First-principles data

formula & space group & theory & remark & energy of formation [eV per atom] \\
\hline
orthorhombic Sr$_{2}$Os$_{4}$GeP$_{3}$ & Amm2, no. 38 & GGA-PBEsol & - & -0.57 \\
rhombohedral TaMo$_{2}$Ni & R$\bar{3}$m, no. 166 & r2SCAN-L & doubtful: it includes the strain energy of another functional's geometry & 0.30 \\